DFT results

Within DFT (PBE), a 2D sheet of NbSeS (fixed MoSeS cell) is found to have a N(E) within ~0.2 eV of EF of 0.906 states/eV per atom.
Within DFT (r2SCAN), Pd4AuAgSn4 [Pm, #6] is found to have a N(E) within ~0.2 eV of EF of 0.328 states/eV per atom.